Calculated properties

We ran DFT-HSE06 on Ba3P2O2Se6 (P-3m1) (on the lattice of Ba3P2O2S6) and found that its theoretical band gap is 1.6 eV. We ran DFT-HSE06 on NbRu₅Ge₄ (P4/mmm) and found that its theoretical band gap is 0.0 eV. When Al₂B₂NAs₃ (Amm2) is calculated with DFT-r2SCAN, the theoretical band gap is 0.0 eV. We ran DFT-PBEsol on YIrH6 (R-3m) and found that its theoretical band gap is 1.6 eV.